DFT results

r2SCAN run on Ni₅As₄Te₂(0001) surface (space group P3̄m1) (remark: on (0001), next to Te) finished: barrier to splitting gaseous H2S in r2SCAN = 1.85 eV, transition-state energy for splitting H2S in r2SCAN = 1.85 eV, energy of H2S's fragments side by side in r2SCAN = 1.64 eV
r2SCAN run on Nb3Pd7Te2 (space group Immm), (001) surface (remark: on (001), nearest to Te) finished: barrier to splitting gaseous H2S in r2SCAN = 2.06 eV, barrier to splitting adsorbed H2S in r2SCAN = 2.15 eV, transition-state energy for splitting H2S in r2SCAN = 2.06 eV